Calculated properties

formula	symmetry	case	theory	calculated E_gap [eV]
CaMgAu2	P4/mmm	-	WC	0.00
TiNb5In2	I4/mmm	-	r2SCAN+SOC	0.00
Mg2PbS3	P-3m1	-1% biaxial strain in the (0001) plane	PBEsol+D3(BJ)	0.96
SrMg2In2	I4/mmm	-	optB86b-vdW	0.00